First-principles data

Within PBEsol, ordered Ta0.5Nb0.5N in C2/m (+3% biaxial strain parallel to (001)) is found to have a volume per atom of 11 Å³ per atom. cubic Heusler Ni2MnGa (-1% biaxial strain parallel to (001)) was studied in PBE, where its volume per atom equals 12 Å³ per atom.